First-principles data

We ran one-shot HSE06 on r²SCAN+rVV10 orbitals and geometries on a Pca2_1 Hf$_{0.5}$Zr$_{0.5}$O$_{2}$ (111) slab in vacuum (2 cation layers) (c-axis polarization, alternating hafnium and zirconium planes, uptake of 4 H$_{2}$O per face, negative face gaining 1 H⁺ from the positive face, both per 45 Å² cell) (remark: not checked against measurements; some molecules are loosely bound and turn easily; sensitive to the arrangement of H) and found that its shift in bulk-based ionization potential from the bare-slab value (averaged over both surfaces) is -1.59 eV. We ran one-shot HSE06 on r²SCAN+rVV10 orbitals and geometries on a Pca2_1 ZrO$_{2}$ (111) slab in vacuum (5 cation layers) (polar along c, each face carrying 3 NH$_{3}$ per 46 Å² surface cell) (remark: not checked against measurements; sensitive to the arrangement of H) and found that its shift in bulk-based ionization potential from the bare-slab value (averaged over both surfaces) is -2.82 eV. When a slab model of the antipolar orthorhombic Pbca HfO$_{2}$ (100) surface (free-standing, 6 cation layers) (Miller indices referred to a 10.0 × 5.2 × 5.0 Å cell, 1 HCl adsorbed per 26 Å² surface cell on each side) is calculated with one-shot HSE06 on r²SCAN+rVV10 orbitals and geometries (remark: not checked against measurements; sensitive to the arrangement of H), the shift in bulk-based ionization potential from the bare-slab value (averaged over both surfaces) is 0.67 eV. When a free-standing (100) film of 6 cation layers cut from brookite (Pbca) TiO2 (indexed on a 9.2 × 5.4 × 5.1 Å cell, with 1 × (O replaced by NH) on each face per 28 Å² cell) is calculated with one-shot HSE06 on r²SCAN+rVV10 orbitals and geometries (remark: not checked against measurements; sensitive to the arrangement of H), the shift in bulk-based ionization potential from the bare-slab value (averaged over both surfaces) is -1.06 eV. We ran one-shot HSE06 on r²SCAN+rVV10 orbitals and geometries on a free-standing (0001) film of 8 cation layers cut from α (corundum, R-3c) Al2O3 (indexed on a 4.8 × 4.8 × 13.0 Å cell, with 1 HCl taken up on each face per 20 Å² cell) (remark: not checked against measurements; sensitive to the arrangement of H) and found that its shift in bulk-based ionization potential from the bare-slab value (averaged over both surfaces) is 2.56 eV. We ran one-shot HSE06 on r²SCAN+rVV10 orbitals and geometries on a (100)-cut slab of B1-MgO (Fm-3m) with 8 cationic layers and vacuum on both sides (2 by 2 cell, each surface having taken up 1 H$_{2}$O for every 35 Å²) (remark: not checked against measurements; sensitive to the arrangement of H) and found that its shift in bulk-based ionization potential from the bare-slab value (averaged over both surfaces) is 0.09 eV. When a free-standing (-201) film of 6 cation layers cut from β (C2/m) Ga2O3 (indexed on a 12.2 × 3.0 × 5.8 Å cell, 2×1 cell, with 2 × (O replaced by NH) on each face per 45 Å² cell) is calculated with one-shot HSE06 on r²SCAN+rVV10 orbitals and geometries (remark: not checked against measurements; sensitive to the arrangement of H), the shift in bulk-based ionization potential from the bare-slab value (averaged over both surfaces) is -1.34 eV.